Simulation summary

According to harmonic transition-state theory on r²SCAN+rVV10//rev-vdW-DF2, the dissociation of adsorbed HCOOH into adsorbed CHOH and O on Ru(0001) with 1.9 preadsorbed Cp ligands per nm² (in-plane cell area 1.59 nm²) (remark: the same calculation in rev-vdW-DF2 missed its lab check on clean surfaces' barriers) has a log₁₀ of the forward rate constant kf (s⁻¹) at 200 °C of 4.9, a log₁₀ of the forward rate constant kf (s⁻¹) at 300 °C of 6.2 and a log₁₀ of the forward rate constant kf (s⁻¹) at 400 °C of 7.1.
According to harmonic transition-state theory on optB88-vdW//rev-vdW-DF2, CHCCHO(a) → CHCCO(a) + H(a) on the Rh(100) facet (remark: the same calculation in rev-vdW-DF2 missed its lab check on barriers) has a log₁₀ of the forward rate constant kf (s⁻¹) at 200 °C of 5.9, a log₁₀ of the forward rate constant kf (s⁻¹) at 300 °C of 7.3, a log₁₀ of the forward rate constant kf (s⁻¹) at 400 °C of 8.3, a 300 °C reverse rate constant per site at unit coverages, log10(k/s⁻¹) of 5.1 and a log10 of the reaction probability per gas-surface collision at 300 °C of 0.0.
At the harmonic transition-state theory on rev-vdW-DF2 level, the reaction Mo(C6H6)2* + O* → Mo(C6H6)* + cyclo[CH(O)CHCHCHCHCH]* on Mo(110) precovered with 4.6 O per nm² (1.75 nm² cell) (remark: this method missed its lab check on clean surfaces' barriers; the path may rise further; only an estimate, as no saddle converged; may be too fast, as any rise to the separated fragments isn't counted) shows a log10 of the forward reaction rate per site in s⁻¹ at unit coverages and 200 °C of -1.5, a log10 of the forward reaction rate per site in s⁻¹ at unit coverages and 300 °C of 0.8 and a log10 of the forward reaction rate per site in s⁻¹ at unit coverages and 400 °C of 2.4.
According to harmonic transition-state theory on rev-vdW-DF2, the elementary step cyclo[CH2CH2CH2CH2CH2CH]* → cyclo[CH2CH2CH2CH2CHCH]* + H* on the Ir(100) surface (remark: this method missed its lab check on barriers) has a log₁₀ of the forward rate constant kf (s⁻¹) at 200 °C of 9.9, a log₁₀ of the forward rate constant kf (s⁻¹) at 300 °C of 10.4, a log₁₀ of the forward rate constant kf (s⁻¹) at 400 °C of 10.8 and a 300 °C reverse rate constant per site at unit coverages, log10(k/s⁻¹) of 4.5.